Simulation summary

Formula  System  Functional  Remark  Result
reaction of HF with SiH(OH)(SiH3)2 in water to give SiF(OH)(SiH3)2 and H2  solutes in molecular (undissociated) form, 1 M in pure water, implicit solvation only  PBE0-D3(BJ)/SMD//B3LYP-D4  checked against only a few measurements; the continuum hydrates HF too weakly  Gibbs energy of reaction at 25 °C -96.2 kJ/mol
the aqueous reaction HCl + Zr(OH)3(OZr(OH)3) → ZrCl(OH)3 + Zr(OH)4  undissociated molecules at 1 mol/L in pure water, no explicit solvent  ωB97M-V/C-PCM//B3LYP-D4  checked against only a few measurements  Gibbs energy of reaction at 25 °C -39.5 kJ/mol
aqueous reaction HF + H8OSi4 (SMILES O[SiH]1[SiH2][SiH2][SiH2]1) → SiHF(OH)(SiH2SiH2SiH3)  solutes in molecular (undissociated) form, 1 M in pure water, implicit solvation only  PBE0-D3(BJ)/SMD//B3LYP-D4  checked against only a few measurements; the continuum hydrates HF too weakly  Gibbs energy of reaction at 25 °C -140.9 kJ/mol
the aqueous reaction NH2OH + GeH2(SiH3)2 → GeH2(ONH2)(SiH3) + SiH4  undissociated molecules at 1 mol/L in pure water, no explicit solvent  LC-ωPBE-D3(BJ)/SMD//B3LYP-D4  checked against only a few measurements  Gibbs energy of reaction at 25 °C 14.2 kJ/mol
the aqueous reaction H2SO4 + Si(OH)(OSiH3)3 → H2O + Si(OSiH3)3(OS(O)2(OH))  undissociated molecules at 1 mol/L in pure water, no explicit solvent  ωB97M-V/C-PCM//B3LYP-D4  checked against only a few measurements  Gibbs energy of reaction at 25 °C 17.3 kJ/mol
reaction of H2O2 with SiH(OSiH3)3 in water to give Si(OOH)(OSiH3)3 and H2  solutes in molecular (undissociated) form, 1 M in pure water, implicit solvation only  LC-ωPBE-D3(BJ)/SMD//B3LYP-D4  checked against only a few measurements  Gibbs energy of reaction at 25 °C -53.6 kJ/mol
reaction of H2O with GeF3(OSiH3) in water to give SiH3(OH) and GeF3(OH)  solutes in molecular (undissociated) form, 1 M in pure water, implicit solvation only  r2SCAN-D4/SMD//B3LYP-D4  checked against only a few measurements  Gibbs energy of reaction at 25 °C -9.6 kJ/mol
reaction of H2O with GeCl3(OGeH3) in water to give GeH3(OH) and GeCl3(OH)  solutes in molecular (undissociated) form, 1 M in pure water, implicit solvation only  r2SCAN-D4/SMD//B3LYP-D4  checked against only a few measurements  Gibbs energy of reaction at 25 °C 2.0 kJ/mol
aqueous reaction C8H24O4Si4 (SMILES C[Si]1(C)O[Si](C)(C)O[Si](C)(C)O[Si](C)(C)O1) + H2O → Si(OH)(CH3)2(OSi(CH3)2(OSi(CH3)2(OSi(OH)(CH3)2)))  solutes in molecular (undissociated) form, 1 M in pure water, implicit solvation only  ωB97M-V/C-PCM//B3LYP-D4  checked against only a few measurements  Gibbs energy of reaction at 25 °C 30.9 kJ/mol
the aqueous reaction NH2OH + Ti(OH)3(NHTi(OH)3) → Ti(OH)3(ONH2) + Ti(OH)3(NH2)  undissociated molecules at 1 mol/L in pure water, no explicit solvent  r2SCAN-D4/SMD//B3LYP-D4  checked against only a few measurements  Gibbs energy of reaction at 25 °C -110.5 kJ/mol
reaction of HCl with SiH2(GeH3)2 in water to give SiH2Cl(GeH3) and GeH4  solutes in molecular (undissociated) form, 1 M in pure water, implicit solvation only  LC-ωPBE-D3(BJ)/SMD//B3LYP-D4  checked against only a few measurements  Gibbs energy of reaction at 25 °C -62.7 kJ/mol
the aqueous reaction H2O + Ga(OH)2(OGaF2(H2O))(H2O) → GaF2(OH)(H2O) + Ga(OH)3(H2O)  undissociated molecules at 1 mol/L in pure water, no explicit solvent  ωB97M-V/C-PCM//B3LYP-D4  checked against only a few measurements  Gibbs energy of reaction at 25 °C 43.4 kJ/mol
reaction of H2O2 with Ge(OH)3(SGeH3) in water to give Ge(OH)3(OOH) and SH(GeH3)  solutes in molecular (undissociated) form, 1 M in pure water, implicit solvation only  DLPNO-CCSD(T)/CBS//B3LYP-D4 plus ωB97M-V/SMD solvation  checked against only a few measurements  Gibbs energy of reaction at 25 °C 23.1 kJ/mol
aqueous reaction H2O + H4O7Si4 (SMILES O[Si]12O[SiH]3O[SiH](O[SiH](O3)O1)O2) → H6O8Si4 (SMILES O[SiH]1O[SiH]2O[SiH](O1)O[Si](O)(O)O2)  solutes in molecular (undissociated) form, 1 M in pure water, implicit solvation only  ωB97M-V/SMD//B3LYP-D4  checked against only a few measurements  Gibbs energy of reaction at 25 °C -45.3 kJ/mol; electronic energy of reaction -74.3 kJ/mol
HCl(aq) + Zn(OH)(OSn(OH)3)(H2O)2(aq) → Sn(OH)4(aq) + ZnCl(OH)(H2O)2(aq)  solutes in molecular (undissociated) form, 1 M in pure water, implicit solvation only  ωB97M-V/C-PCM//B3LYP-D4  checked against only a few measurements  Gibbs energy of reaction at 25 °C -99.9 kJ/mol
transformation of H3PO4 + Al(OH)2(SbH2)(H2O) into P(O)(OH)2(OAl(OH)2(H2O)) + SbH3 with H2O as the solvent  solutes in molecular (undissociated) form, 1 M in pure water, implicit solvation only  PBE0-D3(BJ)/SMD//B3LYP-D4  checked against only a few measurements  Gibbs energy of reaction at 25 °C -113.1 kJ/mol
aqueous reaction HF + H16O2Si10 (SMILES O[Si]1(O)[SiH]2[SiH2][SiH]3[SiH2][SiH]([SiH2]2)[SiH2][SiH]1[SiH2]3) → H17FO2Si10 (SMILES O[Si](O)(F)[SiH]1[SiH2][SiH]2[SiH2][SiH2][SiH2][SiH]([SiH2]2)[SiH2]1)  solutes in molecular (undissociated) form, 1 M in pure water, implicit solvation only  ωB97M-V/C-PCM//B3LYP-D4  checked against only a few measurements  Gibbs energy of reaction at 25 °C -108.2 kJ/mol
reaction of H2O2 with Ge(GeH3)4 in water to give H2O and Ge(GeH3)3(OGeH3)  solutes in molecular (undissociated) form, 1 M in pure water, implicit solvation only  ωB97M-V/C-PCM//B3LYP-D4  checked against only a few measurements  Gibbs energy of reaction at 25 °C -322.5 kJ/mol
reaction of CH3C(O)OOH with SiH(OSiH3)3 in water to give CH3COOH and Si(OH)(OSiH3)3  solutes in molecular (undissociated) form, 1 M in pure water, implicit solvation only  DLPNO-CCSD(T)/CBS//B3LYP-D4 plus ωB97M-V/SMD solvation  checked against only a few measurements  Gibbs energy of reaction at 25 °C -455.3 kJ/mol
H2O2(aq) + Zn(OH)(OGa(OH)2(H2O))(H2O)2(aq) → Ga(OH)2(OOH)(H2O)(aq) + Zn(OH)2(H2O)2(aq)  solutes in molecular (undissociated) form, 1 M in pure water, implicit solvation only  PBE0-D3(BJ)/SMD//B3LYP-D4  checked against only a few measurements  Gibbs energy of reaction at 25 °C 82.7 kJ/mol
aqueous reaction HF + C3H12O2Si3 (SMILES O[Si]1(O)C[SiH2]C[SiH2]C1) → SiF(OH)2(CH2SiH2CH2SiH2CH3)  solutes in molecular (undissociated) form, 1 M in pure water, implicit solvation only  ωB97M-V/SMD//B3LYP-D4  checked against only a few measurements; the continuum hydrates HF too weakly  Gibbs energy of reaction at 25 °C -109.2 kJ/mol; electronic energy of reaction -145.7 kJ/mol
reaction of Si(OH)(NH2)2(NHSiH3) with H2O2 in water to give SiH3(NH2) and Si(OH)(NH2)2(OOH)  solutes in molecular (undissociated) form, 1 M in pure water, implicit solvation only  ωB97M-V/C-PCM//B3LYP-D4  checked against only a few measurements  Gibbs energy of reaction at 25 °C -24.4 kJ/mol
reaction of CH3C(O)OOH with Si(SiH3)3(OSiH3) in water to give CH3COOH and Si(SiH3)2(OSiH3)2  solutes in molecular (undissociated) form, 1 M in pure water, implicit solvation only  r2SCAN-D4/SMD//B3LYP-D4  checked against only a few measurements  Gibbs energy of reaction at 25 °C -497.4 kJ/mol
reaction of Si(OCH2CH3)4 with H2O in water to give CH3CH2OH and Si(OH)(OCH2CH3)3  solutes in molecular (undissociated) form, 1 M in pure water, implicit solvation only  LC-ωPBE-D3(BJ)/SMD//B3LYP-D4  checked against only a few measurements  Gibbs energy of reaction at 25 °C -14.1 kJ/mol